crystal  symmetry  case  theory  electron affinity [eV]
NaCN4H3O  Pmma, #51  freestanding sheet, 1 layer  r2SCAN+D3(BJ)  1.19
MgHg4Se5  I-4m2  (100) surface, 6.5 Å film  AM05  4.05